First-principles data

DFT-r2SCAN run on WReB8 (P-6m2) finished: calculated density = 9.33 g/cm3, decomposition energy ΔE_d (compound minus competing phases) = 43 meV/atom, cohesive energy = 6.72 eV/atom, density of states at the Fermi level = 0.15 per eV per atom
DFT-r2SCAN run on LiAlW2N4 (P-3m1) finished: calculated density = 10.25 g/cm3, decomposition energy ΔE_d (compound minus competing phases) = 126 meV/atom, cohesive energy = 5.95 eV/atom
DFT-r2SCAN run on Mg2Ni9Ga6Al2 (R-3m) finished: calculated density = 6.91 g/cm3, decomposition energy ΔE_d (compound minus competing phases) = 39 meV/atom, cohesive energy = 4.06 eV/atom, density of states at the Fermi level = 0.39 per eV per atom
r2SCAN+U run on MgWO4 (P-1) finished: calculated density = 5.92 g/cm3, decomposition energy ΔE_d (compound minus competing phases) = 37 meV/atom; vs measured: MgWO4 (P2/c): density = 6.89 g/cm³
DFT-r2SCAN run on SrLa2O4 (I-42d) finished: calculated density = 6.64 g/cm3, decomposition energy ΔE_d (compound minus competing phases) = 66 meV/atom, cohesive energy = 6.42 eV/atom
DFT-r2SCAN run on Bi3SbAs2 (Cm) finished: calculated density = 8.08 g/cm3, decomposition energy ΔE_d (compound minus competing phases) = 22 meV/atom, cohesive energy = 2.52 eV/atom, density of states at the Fermi level = 0.019 per eV per atom
r2SCAN+rVV10 run on TlNdSe2 (R-3m) finished: calculated density = 6.90 g/cm3, decomposition energy ΔE_d (compound minus competing phases) = -29 meV/atom
r2SCAN+rVV10 run on Cs2Cd5SnSe8 (Cc) finished: calculated density = 5.12 g/cm3, decomposition energy ΔE_d (compound minus competing phases) = 0 meV/atom, cohesive energy = 2.96 eV/atom
DFT-r2SCAN run on chalcopyrite AgAlSe2 (I-42d) finished: calculated density = 4.94 g/cm3, decomposition energy ΔE_d (compound minus competing phases) = -49 meV/atom, cohesive energy = 3.62 eV/atom; vs measured: density = 5.07 g/cm³ (chalcopyrite, X-ray)
DFT-r2SCAN run on Zn7Mn9S16 (P-4) finished: calculated density = 3.70 g/cm3, decomposition energy ΔE_d (compound minus competing phases) = 11 meV/atom, cohesive energy = 3.76 eV/atom
DFT-r2SCAN run on Ta2MoTcNi2B4 (Pmm2) finished: calculated density = 11.36 g/cm3, decomposition energy ΔE_d (compound minus competing phases) = -26 meV/atom, cohesive energy = 6.83 eV/atom, density of states at the Fermi level = 0.39 per eV per atom
DFT-r2SCAN run on antifluorite Rh2P finished: calculated density = 9.42 g/cm3, decomposition energy ΔE_d (compound minus competing phases) = -213 meV/atom, cohesive energy = 5.59 eV/atom, density of states at the Fermi level = 0.30 per eV per atom; vs measured: density = 9.13 g/cm³ (cubic)
r2SCAN+rVV10 run on Bi2Hg4TaF12 (P1) finished: calculated density = 8.00 g/cm3, decomposition energy ΔE_d (compound minus competing phases) = 49 meV/atom, cohesive energy = 3.78 eV/atom, density of states at the Fermi level = 0.06 per eV per atom
DFT-r2SCAN run on Mg5Ag2Sb4 (I-42m) finished: calculated density = 4.64 g/cm3, decomposition energy ΔE_d (compound minus competing phases) = 26 meV/atom, cohesive energy = 2.59 eV/atom
r2SCAN+rVV10 run on ordered ZnTe0.5Se0.5 (P-4m2) finished: calculated density = 5.56 g/cm3, decomposition energy ΔE_d (compound minus competing phases) = 25 meV/atom, cohesive energy = 2.80 eV/atom
r2SCAN+rVV10 run on Rh2Te5 (P-1) finished: calculated density = 8.22 g/cm3, decomposition energy ΔE_d (compound minus competing phases) = 16 meV/atom, cohesive energy = 3.86 eV/atom, density of states at the Fermi level = 0.44 per eV per atom; vs measured: Rh2Te5 (phase not stated): density = 8.43 g/cm³